- La8GeTe4S3 (space group R-3m), neutral S vacancy, 32-atom cell: PBEsol average DOS within approximately ±0.4 eV of the Fermi level 0.553 states/eV per atom
- cubic cadmium oxide (space group Fm-3m, no. 225): LDA average DOS within approximately ±0.4 eV of the Fermi level 0.282 states/eV per atom
- Pd4Se7S (space group P3m1): rVV10 average DOS within approximately ±0.4 eV of the Fermi level 0.428 states/eV per atom, alloy formation enthalpy from the P-3m1 parent compounds PdSe2 and PdS2 1.751 meV/atom
- hexagonal Ni7Sn (space group P-6m2, no. 187): MS1 average DOS within approximately ±0.4 eV of the Fermi level 0.671 states/eV per atom, near-E_F spin polarization -45.30 %, maximum spin magnetic moment on a single atom 0.978 Bohr magnetons